Calculated properties

r2SCAN gives B migration by the interstitial mechanism in RhSi (Pnma) (at the highest saddle for diffusion along [100], B next to 2 Rh and 2 Si) a ħω of B (softer of two modes perpendicular to the path, fixed host) of 77 meV and a vibrational quantum of B for the higher of two modes orthogonal to the reaction coordinate (rigid host) of 99 meV.

r2SCAN gives B trapped at a vacancy of Al in Ti2AlC (P63/mmc) (B next to 4 Al and 4 Ti) an energy quantum of the softest of the three localised boron vibrations with the host held fixed of 25 meV, a B LVM energy (middle of 3 modes, fixed host) of 25 meV and a highest vibrational mode energy ħω of B (host atoms fixed) of 30 meV.

r2SCAN gives B trapped at a vacancy of W in WSi2 (I4/mmm) (B next to 4 Si and 3 W) an energy quantum of the softest of the three localised boron vibrations with the host held fixed of 63 meV, a B LVM energy (middle of 3 modes, fixed host) of 85 meV and a highest vibrational mode energy ħω of B (host atoms fixed) of 91 meV.

r2SCAN gives boron interstitial migration in TaN (tantalum mononitride) (P-6m2) (at rest B takes a site of N and pushes that atom out, at the highest saddle for diffusion within the (001) plane, B next to 2 N) a ħω of B (softer of two modes perpendicular to the path, fixed host) of 86 meV and a vibrational quantum of B for the higher of two modes orthogonal to the reaction coordinate (rigid host) of 106 meV.